DFT (LDA) gives a slab model of the (110) surface of Ca4 Mg1 Sr1 (thickness ≈ 8 Å, indices referred to the ordered cell, La substituted for the outermost Ca) a vacuum work function of 3.06 eV.
DFT (LDA) predicts that the Pb_Ga defect (site 1 of 6) in rhombohedral Ga6 In1 P7 (space group R3m) (1/18 substitution) (remark: doubtful: it includes the strain energy of another functional's geometry) has a substitutional energy of 2.11 eV.
PET-OMAD-S (machine-learned potential) predicts that the V_S[0] defect (site 2 of 4) in monoclinic S7 Sc5 (space group C2/m) (36-atom cell, Sc-rich growth conditions) has an energy of formation of 0.33 eV.
DFT-PBEsol predicts that trigonal N2 Sb1 U2(11-20) (space group P-3m1) (5.7 Å thick) has a surface energy of 1.41 J/m^2.
DFT-r2SCAN gives SrMgPd2Ga (space group I-4m2) a cell volume per atom of 20.9 Å³/atom.
DFT-PBEsol predicts that tetragonal Pd4 Ti4 Zn1(0 0 1) (space group I4/mmm) (3.8 Å thick) has a surface energy of 1.95 J/m^2.
DFT-HSE06 predicts that the Ag_Pd defect in orthorhombic Au5 Mg1 Pd2 (space group Pbam) (1/8 substitution) has an electronic density of states near the Fermi level (within about 0.4 eV) of 0.218 states/eV per atom.
DFT (LDA) gives hexagonal Ge3 Ir2 Ti3(10-10) (space group P-62m) (18.3 Å thick) (remark: doubtful: it includes the strain energy of another functional's geometry) a surface energy of 2.32 J/m^2.
r2SCAN+SOC predicts that cubic Ir3 Rh1(1 1 1) (space group Pm-3m) (8.8 Å thick) (remark: doubtful) has an electronic density of states near the Fermi level (within about 0.2 eV) of 1.046 states/eV per atom.
HISS+SOC gives the (110) surface of Sr2CdPAs (space group Cmc21) (12.6 Å film) a conduction band minimum below the vacuum level of 1.88 eV.
DFT (LDA) gives monoclinic Sb5 Sc1 Se3 Te6 (space group Cm) (remark: doubtful: it includes the strain energy of another functional's geometry) a ΔEf of -0.38 eV per atom.
DFT-HSE06 predicts that hexagonal Co5 Ni1(10-10) (space group P-62m) (3.7 Å thick) (remark: doubtful: the run may have ended in a false, metastable or unconverged electronic or spin state) has a vacuum work function of 4.04 eV.
r2SCAN+rVV10 gives the Re_Ta defect (3-fold site) in trigonal Ba5 O15 Ta4 (space group P-3m1) (1/4 substitution) a net spin magnetisation per cell of 2 μ_B.
HISS gives the (10-11) surface of Au4InGa2 (space group R-3m) (10.9 Å film) a calculated band gap of 0.00 eV.
DFT-HSE06 gives orthorhombic C1 Si3 (space group Cmme) a calculated band gap of 0.00 eV.
DFT-PBEsol gives the V_N[0] defect (site 5 of 6) in orthorhombic Cr1 N6 Ti3 Zr2 (space group Amm2) (supercell of 24 atoms) a mean radial shift ⟨Δr⟩ of the defect's first neighbours (negative if inward) of 0.104 angstrom and a largest displacement magnitude among host-lattice atoms of 0.118 angstrom.
BLYP predicts that tetragonal Co1 Ge4 Ir1(1 0 1) (space group P4/mmm) (10.0 Å thick) has an electronic density of states near the Fermi level (within about 0.2 eV) of 0.652 states/eV per atom.
DFT-r2SCAN gives the As_Se defect (3-fold site) in gamma-Sr2GeSe4 (1/16 substitution) a net spin magnetisation per cell of 1 μ_B and a maximum local spin moment of 0.392 μ_B.
DFT (LDA) predicts that cubic H6 Li1 Na2 Rh1 (space group Fm-3m) has a bulk modulus B of 47 GPa.
r2SCAN+rVV10 gives the Li_Zn defect (next to 1 Pd and 2 Zn) in monoclinic Ba3 Pd2 Zn4 (space group C2/m) (1/12 substitution) an electronic density of states near the Fermi level (within about 0.4 eV) of 0.603 states/eV per atom.
MACE-MPA-0 (machine-learned potential) gives monoclinic Bi1 Hf1 O6 Sr2 (space group P2_1/c) a cell volume per atom of 15.0 Å³/atom.
DFT-HSE06 predicts that monoclinic Co2 Ni8 Zn1(1 0 0) (space group C2/m) (12.2 Å thick) (remark: doubtful) has a vacuum work function of 4.05 eV.
DFT-r2SCAN gives Nb substituting for Ti (site 1 of 2) in Ti3Rh (space group Cmcm) (1 in 24) a unit-cell edge length a of 6.393 angstrom, a unit-cell parameter b of 8.881 angstrom, a unit-cell edge length c of 4.409 angstrom, a mean distance between the dopant and its 14 nearest neighbours of 2.912 angstrom and a lattice volume change on a per-atom basis of 0.224 %.
PET-OMAD-S (machine-learned potential) gives Y4CTe2 (space group C2/m) a ΔEf of -0.98 eV per atom.